Simulation summary

## Si0.5Ge0.5(001)/SiO2 heterostructure with the Si0.5Ge0.5 epitaxially strained to Si, Ge atom (bonded to 2 Si at 2.36 to 2.37 Å and 2 Ge at 2.39 to 2.42 Å; 2.7 Å from the defect's centre; 7.8 Å into the Si0.5Ge0.5 from the interface) at interstitial H (charge -1; 7.9 Å into the Si0.5Ge0.5 from the interface) in a stack
HSE06 ΔSCF results
remark: atoms' shifts narrowly missed their lab check; one small model of the interface; the alloy is an ordered stand-in
ΔBE(Ge 2p) vs. the interior average of defect-free Si0.5Ge0.5: -0.52 eV

## diamond-cubic Ge (Fd-3m), Ga on Ge's site next to a vacancy of Ge, at the measured lattice, charge -1, atom: Ge with 1 Ga at 2.42 Å and 3 Ge at 2.44 to 2.47 Å, 2.4 Å from the defect
PBEsol ΔSCF on r²SCAN geometries results
remark: such values missed their lab check; the ground state's spin is unsure; one k-point can split like atoms by about 0.3 eV
Ge 2p core-level binding energy shift from the defect-free crystal: -0.41 eV

## GeO2 film on the Ge(001) substrate, mean line of the regular Ge atoms inside the amorphous GeO2 in a stack
HSE06 ΔSCF results
remark: one small model of the interface; includes this model's interface dipole
Ge 2p core-level shift with respect to the mean binding energy in the germanium interior: 2.38 eV

## Al2O3 film on the Ge(001) substrate, Ge atom (bonded to 1 N at 1.92 Å and 3 Ge at 2.49 to 2.57 Å; bonded to the added N; 1.8 Å into the Ge from the interface) at a Ge dangling bond (backed by three Ge) with N in place of the Ge (charge -2; 1.2 Å into the Ge from the interface) in a stack
HSE06 ΔSCF results
remark: atoms' shifts narrowly missed their lab check; one small model of the interface
Ge 2p CLS vs. the average BE inside defect-free Ge: -0.52 eV

## baddeleyite (zirconia), Hf–Ge defect pair (Hf_Zr–Ge_Zr), charge -2, atom: Ge with 3 O at 1.94 to 2.03 Å, part of the defect
PBEsol ΔSCF on r²SCAN geometries results
remark: such values missed their lab check
Ge 2p XPS chemical shift vs. Ge on the Zr site (q = 0): -1.98 eV

## hexagonal germanium dioxide, H–vacancy defect pair (H_i–V_O), charge -1, atom: Ge with 3 O at 1.78 to 1.80 Å and 1 Ge at 2.51 Å, 1.5 Å from the defect
HSE06 ΔSCF on r²SCAN geometries results
remark: such values missed their lab check
Ge 2p core-level binding energy shift from the defect-free crystal: -1.31 eV